DFT results

[r2SCAN+rVV10] (101) surface of α-cristobalite SiO2 with 4.9 Q³ silanols/nm², band of the symmetric Ru-C stretch of CH bonded to two C and Ru (one mode per cell) at the reacting site after the step O-H* + Ru(EtCp)(dmpd) → O-Ru(EtCp)* + Hdmpd (dmpd = 2,4-dimethylpentadienyl), slab model with a cell area of 1.6 nm² (remark: the product may have lower forms; less sure, as it couples to atoms that were held): assigned motion's contribution to the vibrational band = 54 %
[r2SCAN+rVV10] HfO2(-111) (monoclinic, hydroxylated, terminal OH 2.3/nm², bridging OH 2.3/nm²), band of the bend of OH bonded to two Hf (mixed with the Hf-O stretch of OH bonded to two Hf; the 4th highest in wavenumber of 5 such; one mode per cell) at the reacting site after the step O-H* + HfCl4 → O-HfCl3* + HCl, slab model with a cell area of 1.3 nm² (remark: the product may have lower forms; less sure, as it couples to atoms that were held): assigned motion's contribution to the vibrational band = 51 %